First-principles data

According to r2SCAN+rVV10, ZrW2S5Se (Cm) has a shortest distance from W to its first shell of neighbours of 2.384 Å and a longest distance from W to its first shell of neighbours of 2.813 Å. At the r2SCAN level, Bi₂WO₆ (bismuth tungstate) (Aea2, No. 41) (at 4 GPa) (remark: doubtful: two programs disagree under PBEsol) shows a shortest distance from W to its first shell of neighbours of 1.797 Å. At the r2SCAN level, ordered Mo₀.₇₅W₀.₂₅O₃ (P1, No. 1) (+1.5% biaxial strain in the (001) plane) (remark: doubtful: two programs disagree under PBEsol) shows a shortest distance from W to its first shell of neighbours of 1.754 Å and a longest distance from W to its first shell of neighbours of 2.191 Å.